We ran Tersoff (force field) on 6H-silicon carbide (P63mc starting geometry (form 2)) and found that its energy relative to the P63mc (form 1) structure is 0.00 meV/atom. When ZnS (P63/mmc) is calculated with PBE+D3(BJ) (remark: doubtful: it includes the strain energy of another functional's geometry), the energy relative to the P63mc (form 1) structure is 270.0 meV/atom.